{"formula": "CTaTi", "sg": "P3m1", "case": "(0001) surface", "xc": "r²SCAN", "specific surface energy [J m-2]": 2.28}
{"formula": "Ag8Ba16GaO32Sc7", "sg": "I4/mmm", "case": "(001) surface", "xc": "r²SCAN", "remark": "perhaps lowered by a distortion", "specific surface energy [J m-2]": 1.11}
{"formula": "Bi4GeTe7", "sg": "P-3m1", "case": "(10-14) surface", "xc": "r2SCAN+D4", "specific surface energy [J m-2]": 0.37}
{"formula": "Mn4C", "sg": "Pm-3m", "case": "(310) surface", "xc": "r²SCAN", "specific surface energy [J m-2]": 2.07}